When Nb Σ3(111) GB + B is calculated with VASP (PBEsol), the grain boundary segregation energy is -1.31 eV per solute, the grain boundary embrittling potency is -1.04 eV per solute, the segregation energy of the least favorably bound solute is -1.31 eV and the GB expansion is 0.374 angstrom. When the yttrium-decorated Σ5(310) boundary of copper is calculated with DFT-PBE, the grain boundary segregation energy is -2.18 eV per solute, the grain boundary embrittling potency is -0.614 eV per solute, the segregation energy of the least favorably bound solute is -2.18 eV and the GB expansion is 1.34 angstrom.